First-principles data

According to r²SCAN, MgHg3S2TeSe (Pm, monoclinic) (remark: doubtful) has an energy of formation of -0.5 eV per atom.

At the HSE level, V2Nb2CN (P3m1, trigonal) (remark: doubtful: it includes the strain energy of another functional's geometry) shows an energy of formation of -0.8 eV per atom.

At the MACE-MPA-0 (machine-learned potential) level, Pt5Cu3 (R-3m, rhombohedral) shows an energy of formation of -0.1 eV per atom.

According to r2SCAN+rVV10, Ru2SiGe (P-3m1, trigonal) (remark: doubtful: it includes the strain energy of another functional's geometry) has an energy of formation of -0.4 eV per atom.

At the GGA-PBEsol level, c-Zr3N4 shows an energy of formation of -1.7 eV per atom.

According to r2SCAN+D3(BJ), C10H34N4Na2O22P4 (P-1) has an energy of formation of -1.0 eV per atom.

According to GGA-PBEsol, Rb2KCu3Bi2 (R-3m, rhombohedral) has an energy of formation of 0.0 eV per atom.

At the LDA level, W2AuSe4 (Fd-3m, cubic) shows an energy of formation of 0.1 eV per atom.

According to r²SCAN, La3CoAlS7 (P63) (spins ferromagnetic) has an energy of formation of -2.0 eV per atom.

According to AM05, NbCu (P4/mmm, tetragonal) has an energy of formation of 0.1 eV per atom.

At the PET-OMat-S (machine-learned potential) level, Ta2Mn3Al (P4/mmm) shows an energy of formation of -0.3 eV per atom.

According to SOGGA, MnCoSi2 (P21, monoclinic) (remark: doubtful: it includes the strain energy of another functional's geometry) has an energy of formation of -0.7 eV per atom.

According to LAK, La2AlTe (R-3m, rhombohedral) (remark: doubtful: it includes the strain energy of another functional's geometry) has an energy of formation of -1.0 eV per atom.

According to vdW-DF-C09, Rb4TiVF10 (C2/m, monoclinic) (remark: doubtful: it includes the strain energy of another functional's geometry) has an energy of formation of -3.3 eV per atom.

At the GGA-PBEsol level, Co2PtNi (P4/mmm, tetragonal) shows an energy of formation of -0.1 eV per atom.

At the r2SCAN+D3(BJ) level, TiW2S2Se4 (P3m1, trigonal) shows an energy of formation of -0.9 eV per atom.

At the TPSS level, MoAg (R-3m, rhombohedral) (remark: doubtful: it includes the strain energy of another functional's geometry) shows an energy of formation of 0.5 eV per atom.

At the r²SCAN level, Ga4AlP3As2 (Imm2, orthorhombic) shows an energy of formation of -0.5 eV per atom.

At the GGA-PBEsol level, TiTaRuCo3 (R3m, rhombohedral) shows an energy of formation of -0.3 eV per atom.

At the rev-vdW-DF2 level, TlBiS (C2/m, monoclinic) shows an energy of formation of -0.2 eV per atom.

At the MACE-MPA-0 (machine-learned potential) level, HfRh5 (Cmmm, orthorhombic) shows an energy of formation of -0.5 eV per atom.

According to GGA-PBEsol, Fe3Se4 (C2/m, monoclinic) has an energy of formation of -0.3 eV per atom. Experiment gives it a formation enthalpy of -212.2 kJ/mol, or -0.3142 eV/atom.

At the SCAN+rVV10 level, NbZrW2C4 (P-1, triclinic) (remark: doubtful: it includes the strain energy of another functional's geometry) shows an energy of formation of -0.3 eV per atom.

According to SG4, SrBi2S4 (Cmcm, orthorhombic) (remark: doubtful: it includes the strain energy of another functional's geometry) has an energy of formation of -0.8 eV per atom.